Compound; Symmetry; System; Functional; Remark; Result
InAl3P3Sb; R3m; neutral In vacancy, 32-atom cell, from the pure elements; MS1; -; formation energy E_f 3.79 eV
Sr₃MnNi₂O₉; P3̄m1, No. 164; -; DFT-r2SCAN; -; "calculated density 5.813 g/cm³; average nearest-neighbor distance 2.052 Å; cell length a 5.383 Å; lattice parameter c 6.592 Å; mean bond length at the Ni site for 6-fold coordination 1.909 Å; mean bond length at the Mn site for 6-fold coordination 1.892 Å"
PuH₃; P3̄m1, No. 164; -; DFT-PBEsol; -; "density of states within about 0.4 eV of the Fermi energy 1.150 states/eV per atom; largest on-site spin moment 3.918 Bohr magnetons"
(110)-oriented MoCr surface; Pm3̄m, No. 221; 12.7-Å-thick slab; DFT-r2SCAN; -; density of states within about 0.2 eV of the Fermi energy 0.795 states/eV per atom
Heusler Co2MnGa; Fm-3m; Re substituting for Ga, 25% Re; DFT (LDA); -; "density of states within about 0.4 eV of the Fermi energy 0.708 states/eV per atom; near-EF spin polarization 20.06 %; net spin magnetisation per cell 19.71 Bohr magnetons; largest on-site spin moment 3.102 Bohr magnetons"
Ba₃LaO₄; C2/m, No. 12; -; BEEF-vdW; doubtful: it includes the strain energy of another functional's geometry; E_form -2.74 eV per atom
(112̄0)-oriented CrZrCN surface; R3m, No. 160; 6.3-Å-thick slab; PET-OMat-S (machine-learned potential); not the ground state; specific surface energy 2.19 J m-2
MgPt₆Bi; P4/mmm, No. 123; neutral magnesium interstitial (Mgᵢ), 32-atom host supercell; vdW-DF2; -; density of states within about 0.4 eV of the Fermi energy 0.496 states/eV per atom